Calculated properties

ThNi2Si2 in I4/mmm was studied in r2SCAN, where its bulk modulus equals 160 GPa. BaHgO2 in P-6m2 was studied in r2SCAN, where its bulk modulus equals 52 GPa.